Relaxed structures from a DFT study of interstitial He at the intrinsic stacking fault on (111) in ZnS (F-43m)

They can include metastable forms and reference structures, such as a clean host or a free molecule. Learned potentials proposed many of the starting structures, and made any amorphous part.

A guest at one site (HeS96Zn96), relaxed in r2SCAN:
193
Lattice="11.4345 -6.6017 0 0 13.2034 0 0 0 24.9151" pbc="T T T"
S 9.535 -3.306 2.324
S 0.005 -0.004 2.324
S 3.815 -0.004 2.323
S 7.628 -0.005 2.324
S 1.91 3.296 2.324
S 5.722 3.296 2.324
S 9.534 3.296 2.324
S 0.005 6.595 2.323
S 3.817 6.597 2.324
S 7.63 6.598 2.323
S 1.911 9.898 2.324
S 5.723 9.898 2.325
Zn 5.721 -1.104 3.099
Zn 9.534 -1.106 3.101
Zn 0.005 2.196 3.105
Zn 3.816 2.196 3.101
Zn 7.628 2.196 3.101
Zn 1.911 5.496 3.101
Zn 5.725 5.498 3.099
Zn 9.535 5.497 3.101
Zn 0.005 8.795 3.099
Zn 3.817 8.797 3.101
Zn 7.629 8.797 3.101
Zn 1.911 12.099 3.101
S 7.629 -4.405 5.435
S 1.909 -1.103 5.435
S 5.717 -1.101 5.433
S 9.534 -1.105 5.435
S 0.005 2.197 5.439
S 3.815 2.197 5.435
S 7.628 2.197 5.436
S 1.911 5.496 5.435
S 5.728 5.501 5.433
S 9.535 5.498 5.435
S 0.005 8.792 5.433
S 3.816 8.799 5.436
Zn 7.623 -2.202 6.201
Zn 1.91 1.097 6.219
Zn 5.721 1.099 6.214
Zn 9.532 1.094 6.213
Zn 0.005 4.398 6.219
Zn 3.822 4.4 6.201
Zn 7.631 4.397 6.213
Zn 1.912 7.696 6.213
Zn 5.723 7.701 6.214
Zn 9.533 7.698 6.22
Zn 0.005 10.993 6.201
Zn 3.814 10.999 6.214
S 7.602 -2.189 8.536
S 5.719 1.102 8.548
S 9.532 1.091 8.548
S 3.843 4.412 8.536
S 7.635 4.398 8.548
S 1.914 7.692 8.548
S 5.726 7.703 8.548
S 0.006 10.969 8.536
S 3.811 11 8.548
S 9.534 -5.506 8.551
S 1.912 1.096 8.55
S 0.005 4.397 8.551
Zn 9.488 -3.278 9.317
Zn 3.815 -0.002 9.33
Zn 7.622 0.005 9.335
Zn 1.957 3.324 9.316
Zn 5.734 3.299 9.335
Zn 9.53 3.287 9.335
Zn 0.005 6.595 9.329
Zn 3.823 6.607 9.335
Zn 7.631 6.6 9.329
Zn 1.916 9.888 9.335
Zn 5.712 9.9 9.335
Zn 0.006 13.146 9.317
He 0.005 2.197 10.339
S 5.714 -3.299 11.671
S 9.498 -3.283 11.678
S 3.814 -0.002 11.669
S 7.62 0.002 11.671
S 1.945 3.32 11.678
S 5.729 3.302 11.671
S 9.532 3.291 11.671
S 0.003 6.599 11.668
S 3.822 6.604 11.671
S 7.627 6.6 11.669
S 1.911 9.892 11.671
S 0.004 13.16 11.679
Zn 9.536 -5.502 12.445
Zn 1.905 1.101 12.444
Zn 0.004 4.395 12.445
Zn 7.607 -2.191 12.47
Zn 5.716 1.103 12.456
Zn 9.53 1.092 12.456
Zn 3.836 4.41 12.47
Zn 7.634 4.401 12.456
Zn 1.911 7.693 12.456
Zn 5.725 7.706 12.456
Zn 0.005 10.977 12.47
Zn 3.809 11.003 12.456
S 9.534 -5.502 14.786
S 3.812 -2.202 14.793
S 7.621 -2.199 14.803
S 1.907 1.1 14.785
S 5.718 1.101 14.793
S 9.531 1.096 14.793
S 0.003 4.398 14.786
S 3.821 4.403 14.803
S 7.629 4.4 14.793
S 1.91 7.697 14.793
S 5.722 7.703 14.793
S 0.003 10.994 14.803
Zn 5.716 -3.301 15.576
Zn 9.532 -3.302 15.567
Zn 0.003 -0.002 15.567
Zn 3.811 0 15.569
Zn 7.623 0.002 15.576
Zn 1.909 3.299 15.567
Zn 5.725 3.3 15.576
Zn 9.531 3.295 15.576
Zn 0.003 6.597 15.569
Zn 3.818 6.603 15.576
Zn 7.629 6.602 15.569
Zn 1.911 9.896 15.576
S 5.719 -3.303 17.908
S 9.532 -3.303 17.902
S 0.003 -0.002 17.902
S 3.813 -0.001 17.903
S 7.625 -0.001 17.908
S 1.909 3.299 17.902
S 5.722 3.299 17.908
S 9.531 3.297 17.908
S 0.003 6.598 17.903
S 3.815 6.601 17.908
S 7.627 6.6 17.903
S 1.909 9.899 17.908
Zn 7.627 -4.403 18.681
Zn 1.908 -1.102 18.681
Zn 5.718 -1.101 18.683
Zn 9.531 -1.103 18.681
Zn 0.003 2.198 18.679
Zn 3.814 2.199 18.681
Zn 7.626 2.198 18.687
Zn 1.909 5.499 18.681
Zn 5.722 5.5 18.683
Zn 9.532 5.5 18.681
Zn 0.003 8.798 18.683
Zn 3.815 8.8 18.687
S 7.627 -4.404 21.016
S 1.909 -1.103 21.016
S 5.72 -1.103 21.017
S 9.532 -1.104 21.015
S 0.003 2.198 21.014
S 3.814 2.198 21.016
S 7.626 2.198 21.02
S 1.909 5.498 21.016
S 5.721 5.499 21.017
S 9.532 5.499 21.015
S 0.003 8.799 21.017
S 3.815 8.799 21.02
Zn 9.533 -5.504 21.792
Zn 3.814 -2.203 21.794
Zn 7.626 -2.203 21.793
Zn 1.909 1.098 21.792
Zn 5.72 1.098 21.794
Zn 9.532 1.096 21.794
Zn 0.003 4.398 21.792
Zn 3.815 4.398 21.793
Zn 7.627 4.399 21.794
Zn 1.909 7.698 21.794
Zn 5.722 7.699 21.794
Zn 0.003 11 21.793
S 9.534 -5.505 24.127
S 7.627 -2.205 24.128
S 1.91 1.096 24.127
S 5.722 1.096 24.128
S 9.533 1.096 24.128
S 0.005 4.396 24.127
S 3.816 4.397 24.128
S 7.628 4.397 24.128
S 1.91 7.697 24.128
S 5.722 7.698 24.128
S 0.005 10.998 24.128
S 3.816 10.999 24.128
Zn 9.534 -3.305 24.905
Zn 3.815 -0.004 24.904
Zn 7.628 -0.005 24.905
Zn 1.91 3.296 24.905
Zn 5.722 3.296 24.905
Zn 9.534 3.296 24.905
Zn 0.005 6.596 24.904
Zn 3.816 6.597 24.905
Zn 7.629 6.598 24.904
Zn 1.91 9.898 24.905
Zn 5.722 9.898 24.905
Zn 0.005 13.199 24.905

A guest at one site (HeS96Zn96), relaxed in r2SCAN:
193
Lattice="11.4345 -6.6017 0 0 13.2034 0 0 0 24.9151" pbc="T T T"
He 3.811 2.201 0.769
S 9.526 -3.3 2.325
S 0.002 0.001 2.324
S 3.811 -0.011 2.332
S 7.621 0.001 2.324
S 11.432 0.002 2.325
S 1.896 3.306 2.332
S 5.727 3.306 2.332
S 9.531 3.302 2.325
S 3.811 6.6 2.324
S 7.625 6.604 2.325
S 1.905 9.9 2.325
S 5.717 9.9 2.325
Zn 7.623 -4.401 3.104
Zn 11.432 -4.399 3.105
Zn 5.716 -1.103 3.105
Zn 9.525 -1.099 3.102
Zn 7.625 2.203 3.105
Zn 1.902 5.502 3.105
Zn 5.72 5.502 3.105
Zn 9.532 5.503 3.102
Zn 0 8.802 3.104
Zn 3.811 8.799 3.102
Zn 1.907 12.1 3.105
Zn 3.811 2.201 3.164
S 7.623 -4.401 5.438
S 11.432 -4.402 5.44
S 5.719 -1.102 5.44
S 9.53 -1.101 5.437
S 7.625 2.199 5.44
S 1.905 5.504 5.44
S 5.717 5.504 5.44
S 9.527 5.501 5.437
S 0 8.802 5.438
S 3.811 8.803 5.437
S 1.903 12.102 5.44
S 3.811 2.201 5.473
Zn 3.811 -2.2 6.215
Zn 7.625 -2.201 6.216
Zn 1.896 1.095 6.224
Zn 5.727 1.095 6.224
Zn 9.53 1.099 6.216
Zn 0 4.401 6.215
Zn 3.811 4.412 6.224
Zn 7.622 4.401 6.215
Zn 11.432 4.401 6.216
Zn 1.906 7.704 6.216
Zn 5.716 7.704 6.216
Zn 9.527 7.7 6.216
S 3.811 -2.201 8.549
S 7.624 -2.201 8.55
S 0 4.401 8.549
S 7.623 4.401 8.549
S 11.433 4.401 8.55
S 1.903 1.099 8.556
S 5.719 1.099 8.556
S 9.529 1.099 8.55
S 3.811 4.403 8.556
S 1.906 7.703 8.55
S 5.717 7.703 8.55
S 9.528 7.701 8.55
Zn 5.717 -3.3 9.332
Zn 9.529 -3.302 9.332
Zn 3.811 -0.001 9.333
Zn 7.625 -0.002 9.334
Zn 1.905 3.301 9.333
Zn 5.718 3.301 9.333
Zn 9.528 3.3 9.332
Zn 0.001 6.602 9.332
Zn 3.811 6.605 9.334
Zn 7.622 6.602 9.332
Zn 11.432 6.6 9.334
Zn 1.905 9.903 9.332
S 5.717 -3.301 11.669
S 9.529 -3.301 11.669
S -0.001 -0.001 11.671
S 3.811 0 11.67
S 7.624 -0.001 11.671
S 1.905 3.301 11.67
S 5.717 3.301 11.67
S 9.528 3.301 11.669
S 0 6.602 11.669
S 3.811 6.603 11.671
S 7.623 6.602 11.669
S 1.905 9.903 11.669
Zn 9.528 -5.501 12.453
Zn 3.811 -2.201 12.453
Zn 7.623 -2.201 12.453
Zn 1.905 1.1 12.452
Zn 5.717 1.1 12.453
Zn 9.529 1.1 12.453
Zn -0.001 4.401 12.453
Zn 3.811 4.401 12.453
Zn 7.623 4.401 12.453
Zn 1.905 7.702 12.453
Zn 5.717 7.702 12.453
Zn -0.001 11.002 12.453
S 9.528 -5.501 14.79
S 3.811 -2.201 14.79
S 7.623 -2.201 14.79
S 1.906 1.1 14.789
S 5.717 1.1 14.789
S 9.529 1.1 14.79
S 0 4.401 14.79
S 3.811 4.401 14.789
S 7.623 4.401 14.79
S 1.905 7.702 14.79
S 5.717 7.702 14.79
S 0 11.003 14.79
Zn 5.717 -3.301 15.568
Zn 9.528 -3.301 15.568
Zn 0 0 15.566
Zn 3.811 0 15.568
Zn 7.622 0 15.566
Zn 1.906 3.301 15.568
Zn 5.717 3.301 15.568
Zn 9.529 3.301 15.568
Zn -0.001 6.602 15.568
Zn 3.811 6.601 15.566
Zn 7.623 6.602 15.568
Zn 1.905 9.902 15.568
S 9.528 -3.3 17.901
S 0.001 0.001 17.899
S 3.811 0 17.901
S 7.621 0.001 17.899
S 11.433 0 17.901
S 1.906 3.3 17.901
S 5.717 3.3 17.901
S 9.529 3.301 17.901
S 3.811 6.6 17.899
S 7.624 6.602 17.901
S 1.906 9.902 17.901
S 5.717 9.901 17.901
Zn 7.623 -4.401 18.678
Zn 1.906 -1.101 18.676
Zn 5.717 -1.101 18.676
Zn 9.526 -1.099 18.676
Zn 0 2.201 18.676
Zn 3.811 2.2 18.681
Zn 7.623 2.201 18.676
Zn 1.905 5.501 18.676
Zn 5.718 5.501 18.676
Zn 9.531 5.503 18.676
Zn 0 8.802 18.678
Zn 3.811 8.8 18.676
S 7.623 -4.401 21.013
S 1.906 -1.102 21.009
S 5.716 -1.102 21.009
S 9.523 -1.097 21.009
S -0.001 2.202 21.009
S 3.811 2.2 21.014
S 7.624 2.202 21.009
S 1.904 5.501 21.009
S 5.719 5.501 21.009
S 9.534 5.505 21.009
S 0 8.802 21.013
S 3.811 8.795 21.009
Zn 9.529 -5.499 21.79
Zn 7.62 -2.201 21.79
Zn 11.429 -2.198 21.777
Zn 1.903 1.099 21.789
Zn 5.719 1.099 21.789
Zn 9.528 1.103 21.79
Zn 3.811 4.404 21.789
Zn 7.628 4.404 21.777
Zn 1.904 7.7 21.79
Zn 5.719 7.7 21.79
Zn 0.002 11.002 21.79
Zn 3.811 10.997 21.777
S 9.531 -5.498 24.125
S 7.619 -2.201 24.125
S 11.406 -2.184 24.113
S 1.897 1.095 24.117
S 5.726 1.095 24.117
S 9.526 1.104 24.125
S 3.811 4.411 24.117
S 7.651 4.417 24.113
S 1.903 7.698 24.125
S 5.719 7.698 24.125
S 0.004 11.003 24.125
S 3.811 10.97 24.113
Zn 9.517 -3.302 24.908
Zn 3.811 -0.057 24.884
Zn 0 0 24.903
Zn 7.622 0 24.903
Zn 11.43 0.01 24.908
Zn 1.856 3.329 24.884
Zn 5.766 3.329 24.884
Zn 9.54 3.3 24.908
Zn 3.811 6.601 24.903
Zn 7.627 6.612 24.908
Zn 1.899 9.893 24.908
Zn 5.724 9.893 24.908

A guest at one site (HeS96Zn96), relaxed in r2SCAN:
193
Lattice="11.4345 -6.6017 0 0 13.2034 0 0 0 24.9151" pbc="T T T"
He 1.905 1.1 1.544
S 9.528 -3.301 2.324
S 3.868 -0.033 2.348
S 7.636 -0.005 2.324
S 11.431 0.015 2.324
S 5.716 3.301 2.324
S 9.517 3.292 2.324
S 1.905 3.367 2.348
S 3.813 6.617 2.324
S 7.608 6.597 2.324
S 11.377 6.569 2.348
S 1.905 9.903 2.324
S 5.728 9.893 2.324
Zn 11.429 -4.398 3.109
Zn 5.756 -1.123 3.12
Zn 9.539 -1.101 3.105
Zn 3.816 2.204 3.109
Zn 7.616 2.192 3.105
Zn 11.429 2.211 3.105
Zn 1.905 5.547 3.12
Zn 5.706 5.501 3.105
Zn 9.489 5.479 3.12
Zn 3.816 8.812 3.105
Zn 7.628 8.793 3.105
Zn 1.905 12.098 3.109
S 7.625 -4.403 5.439
S 1.905 -1.1 5.443
S 9.531 -1.101 5.439
S -0.001 2.201 5.443
S 3.811 2.201 5.443
S 7.62 2.198 5.439
S 11.433 2.204 5.439
S 5.713 5.501 5.439
S 3.812 8.806 5.439
S 5.726 -1.106 5.451
S 1.905 5.513 5.451
S 9.518 5.496 5.451
Zn 3.813 -2.199 6.218
Zn 7.631 -2.205 6.223
Zn 1.905 1.1 6.219
Zn 5.717 1.098 6.218
Zn 9.528 1.1 6.215
Zn 0.002 4.403 6.218
Zn 3.809 4.403 6.218
Zn 7.614 4.397 6.223
Zn 11.431 4.403 6.218
Zn 1.905 7.712 6.223
Zn 5.717 7.702 6.215
Zn 9.528 7.7 6.218
S 9.528 1.1 8.549
S 5.717 7.702 8.549
S 9.528 -5.502 8.552
S 3.811 -2.2 8.552
S 7.625 -2.202 8.555
S 1.905 1.1 8.552
S 5.717 1.1 8.552
S 0 4.402 8.552
S 3.81 4.402 8.552
S 7.62 4.4 8.555
S 1.905 7.706 8.555
S -0.001 11.003 8.552
Zn 5.717 -3.301 9.332
Zn 9.53 -3.302 9.335
Zn -0.001 0 9.333
Zn 3.811 0 9.333
Zn 7.623 0 9.332
Zn 1.905 3.301 9.333
Zn 5.714 3.3 9.335
Zn 9.528 3.3 9.332
Zn -0.001 6.603 9.332
Zn 3.811 6.603 9.332
Zn 7.622 6.602 9.332
Zn 1.905 9.905 9.335
S 5.717 -3.301 11.67
S 9.529 -3.301 11.672
S -0.001 0 11.67
S 3.811 0 11.67
S 7.623 0 11.67
S 1.905 3.301 11.67
S 5.716 3.301 11.672
S 9.528 3.301 11.67
S -0.001 6.602 11.67
S 3.811 6.602 11.67
S 7.622 6.602 11.67
S 1.905 9.903 11.672
Zn 9.528 -5.502 12.453
Zn 3.811 -2.2 12.453
Zn 7.622 -2.2 12.452
Zn 1.905 1.1 12.453
Zn 5.717 1.1 12.453
Zn 9.528 1.1 12.454
Zn 0 4.402 12.453
Zn 3.811 4.402 12.453
Zn 7.623 4.402 12.452
Zn 11.433 4.401 12.453
Zn 1.905 7.702 12.452
Zn 5.717 7.702 12.454
S 9.528 -5.501 14.789
S 3.811 -2.201 14.789
S 7.621 -2.199 14.789
S 11.433 -2.2 14.789
S 1.905 1.1 14.789
S 5.717 1.101 14.789
S 9.528 1.1 14.791
S 3.811 4.402 14.789
S 7.624 4.402 14.789
S 1.905 7.7 14.789
S 5.717 7.702 14.791
S -0.001 11.002 14.789
Zn 5.716 -3.301 15.569
Zn 9.526 -3.3 15.565
Zn -0.001 0 15.566
Zn 3.811 0 15.566
Zn 7.622 0.001 15.569
Zn 1.905 3.302 15.566
Zn 5.718 3.302 15.565
Zn 9.529 3.301 15.569
Zn -0.001 6.602 15.569
Zn 3.811 6.602 15.569
Zn 7.623 6.602 15.569
Zn 1.905 9.901 15.565
S 5.716 -3.3 17.902
S 9.524 -3.298 17.897
S -0.001 0 17.898
S 3.811 0 17.898
S 7.622 0.001 17.902
S 1.905 3.302 17.898
S 5.721 3.303 17.897
S 9.529 3.301 17.902
S -0.001 6.601 17.902
S 3.811 6.601 17.902
S 7.623 6.603 17.902
S 1.905 9.898 17.897
Zn 7.621 -4.4 18.679
Zn 11.43 -4.399 18.668
Zn 5.716 -1.1 18.679
Zn 9.527 -1.1 18.679
Zn 3.815 2.203 18.668
Zn 7.623 2.201 18.679
Zn 1.905 5.501 18.679
Zn 5.718 5.502 18.679
Zn 9.529 5.502 18.679
Zn -0.001 8.801 18.679
Zn 3.811 8.801 18.679
Zn 1.905 12.099 18.668
S 7.621 -4.4 21.013
S 11.427 -4.397 20.999
S 5.716 -1.1 21.013
S 9.527 -1.1 21.013
S 3.818 2.205 20.999
S 7.623 2.202 21.013
S 1.905 5.501 21.013
S 5.718 5.502 21.013
S 9.529 5.502 21.013
S 0 8.801 21.013
S 3.811 8.801 21.013
S 1.905 12.095 20.999
Zn 1.905 1.1 21.741
Zn 9.528 -5.5 21.789
Zn 3.81 -2.201 21.789
Zn 7.622 -2.2 21.791
Zn 11.433 -2.201 21.789
Zn 5.717 1.101 21.789
Zn 9.528 1.1 21.791
Zn 3.812 4.401 21.789
Zn 7.623 4.402 21.791
Zn 1.905 7.701 21.791
Zn 5.717 7.702 21.791
Zn 0 11.002 21.789
S 9.525 -5.5 24.124
S 7.622 -2.2 24.126
S 11.431 -2.198 24.124
S 1.905 1.101 24.055
S 5.72 1.102 24.124
S 9.528 1.1 24.125
S 3.814 4.404 24.124
S 7.623 4.402 24.125
S 11.433 4.398 24.124
S 1.905 7.702 24.126
S 5.716 7.702 24.125
S 3.811 10.999 24.124
Zn 5.718 -3.302 24.905
Zn 9.527 -3.3 24.905
Zn 3.818 -0.004 24.899
Zn 7.624 -0.001 24.905
Zn 1.905 3.309 24.899
Zn 5.717 3.302 24.904
Zn 9.526 3.3 24.905
Zn -0.001 6.604 24.905
Zn 3.811 6.604 24.905
Zn 7.62 6.601 24.905
Zn 11.427 6.598 24.899
Zn 1.905 9.902 24.904
